Computed values

| Crystal | Method | Density [g/cm³] | Mean distance to the nearest neighbour [Å] | Lattice constant a [Å] | Mean distance from the Br site to its 6 nearest neighbours [Å] | lab value |
|---|---|---|---|---|---|---|
| rock-salt NaBr | PBEsol | 3.277 | 2.965 | 5.930 | 2.965 | density 3.203 g/cm³ (rock salt, 298 K, X-ray density), a = 5.96 Å (cubic, single crystal) |